First-principles data

Task: estimate the ωB97X-D3(BJ) result for gaseous RhCl(CO)2⁺ (doublet, cation of: dicarbonylchlororhodium).
Answer: ZPVE 0.475 eV, minimum harmonic frequency ω_min 25 cm^-1 and maximum harmonic vibrational wavenumber 2329 cm^-1

Q: What does r²SCAN give for a S(Al) center in NiAl (Pm-3m, #221) (remark: not checked against measurements)?
A: The formation energy relative to the most stable S site in the extreme Ni-rich limit, where a native defect has zero formation energy is 0.00 eV, the formation energy relative to the most stable S site in the extreme Al-rich limit, where a native defect has zero formation energy is 0.88 eV and the ΔEf relative to the most stable S site (midpoint chemical potentials) is 0.00 eV.

Q: What does RPBE//r2SCAN+rVV10 give for the reaction Zr(C2H5)3* + F* + C2H6(g) → Zr(C2H5)4* + HF(g) at a top Zr atom (originally bonded to already come out onto the surface, 6.4 Å from its site, and has 6 F) on fluorinated monoclinic ZrO2(-111), with 18.0 F per nm² (in a rebuilt form of the surface, 1.33 nm² cell) (remark: not checked against measurements; includes a rearrangement of the surface; the surface has many rebuilt forms, and lower ones may exist; the surface is metastable, as it has a lower form)?
A: The reaction energy ΔE for taking up the ligand is 2.99 eV.

Task: estimate the ωB97M-V//ωB97X-D3(BJ) result for the gas-phase dissociative ionization e⁻ + PCl2(NHMe) → PCl(NHMe) + Cl⁺ + 2 e⁻ (remark: not checked against measurements).
Answer: 0 K thermochemical limit for the reaction 16.56 eV